[ωB97M-V/SMD//B3LYP-D4 with no outer waters] [Sb(O₂)(OH)₅]²⁻ dianion in the aqueous phase, octahedral, singlet, ligand bound by 1 O; ligand, in any protonation state: peroxide: q_IAO(Sb) = 2.35 e, IAO charge on the O₂ ligand = -1.42 e, mean partial charge per coordinated hydroxide in the intrinsic atomic orbital basis = -0.59 e, IAO charge on the most positive H = 0.392 e